Simulation summary

At the PBE+D3(BJ) level, arsenic on the selenium site in orthorhombic CdZnSeTe (Pmm2, no. 25) (1 in 8) (remark: doubtful) shows a M_tot per cell of 0.146 μB and a maximum spin magnetic moment on a single atom of 0.039 μB.
According to DFT (LDA), neutral antisite aluminum on the phosphorus sublattice (next to 3 Al and 1 Ga) in orthorhombic Ga₃Al₂P₄As (Imm2, no. 44) (30-atom cell) (remark: doubtful: the moment doesn't fit the electron count, so bands are partly filled on this k-mesh) has a M_tot per cell of 0.772 μB and a maximum spin magnetic moment on a single atom of 0.071 μB.
At the DFT-r2SCAN level, neutral antisite tungsten on the tellurium sublattice in a sheet of WSeTe (36-atom cell) shows a M_tot per cell of 2 μB and a maximum spin magnetic moment on a single atom of 0.892 μB.
At the rev-vdW-DF2 level, phosphorus on the oxygen site (6-fold site) in trigonal Mg₂H₂O₃ (P3̄m1, no. 164) (1 in 12) (remark: doubtful) shows a M_tot per cell of 0.001 μB and a maximum spin magnetic moment on a single atom of 0.000 μB.